Computed values

[DFT-PBEsol] iron monoaluminide (Pm-3m), (110) surface, 6.2-Å-thick slab: electronic density of states near the Fermi level (within about 0.2 eV) = 1.232 states/eV per atom, spin polarisation near the Fermi level = -69.19 %, largest on-site spin moment = 1.706 Bohr magnetons
[vdW-DF-C09] W2S3Te (Pmc21), sheet, 2 layers: conduction-band effective mass = 0.44 m₀